silicon carbide (SiC) [F-43m], Al on Si's site at the Si core of the 30° Shockley partial, Burgers vector 1/6⟨112⟩, line along ⟨110⟩, glide plane (111), core structure: glide set, with its core atoms paired along the line, one defect per 12.3 Å of line | DFT-r2SCAN | nearest-neighbour distance of Al in the bulk, charge state -1: 1.97 angstrom | Löwdin partial charge of Al in the bulk for the -1 charge state: 0.82 e